Simulation summary

We ran r²SCAN+rVV10 on a neutral native Hf interstitial in Hf3Ni2Si3 (hafnium nickel silicide) (#63) (48-atom simulation cell, with respect to the elemental phases) (remark: doubtful: it includes the strain energy of another functional's geometry) and found that its E_f is 5.38 eV.